compound; symmetry; functional; resistivity times mean free path along worst axis [×10⁻¹⁶ Ω m²]
tetragonal La2CoCu3Ge4; P-4m2; DFT-r2SCAN; 27.0